formula & system & theory & remark & result \\
\hline
free-standing Hf0.5Zr0.5O2 slab (parent phase: polar orthorhombic Pca21, orientation: (100), cation layers: 6) & polar axis ∥ c, Hf–Zr alternating planes, 1×2 cell, bare, 2 Sc on Hf and 1 V_O per 51 Å² cell, dopants at the outermost cation layer of the lower-vacuum-level face (as found before doping) & one-shot HSE06 on r2SCAN+rVV10 orbitals and geometries & not checked against measurements & solution energy (taking up bixbyite Sc2O3 and giving off monoclinic HfO2) -0.006 eV per Sc \\
wurtzite AlN (10-10) slab model (space group P63mc, 6 cation layers, no substrate) & 3×2, bare, 1 Sc for Al per cell (92 Å²), dopants in the topmost cation layer & r2SCAN on r2SCAN+rVV10 geometries & not checked against measurements & solution energy (taking up rock-salt ScN and giving off wurtzite AlN) 0.103 eV per Sc; change on doping in the vacuum-level step (face near the dopants minus far face) -0.58 eV \\
free-standing α-Al2O3(0001) slab (corundum, R-3c) with 7 cation layers & bare (2×2) cell, 1 Sc_Al per 78 Å², dopants in the cation layer beneath the outermost one, indexed on a 4.8 × 4.8 × 13.0 Å cell & r2SCAN on r2SCAN+rVV10 geometries & not checked against measurements & solution energy (taking up bixbyite Sc2O3 and giving off corundum) 0.970 eV per Sc; change on doping in the vacuum-level step (face near the dopants minus far face) -0.11 eV \\
free-standing ZrO2 slab (parent phase: polar orthorhombic Pca21, orientation: (001), cation layers: 6) & c-axis polarization, 1×2 cell (53 Å²) containing 1 O vacancy and 2 Sc in place of Zr, the dopants in the outermost cation plane on the P− side, with 2 OH⁻ adsorbed on P+ and 2 H⁺ on P− & r2SCAN+rVV10 & not checked against measurements & solution energy (taking up bixbyite Sc2O3 and giving off monoclinic ZrO2) -0.179 eV per Sc \\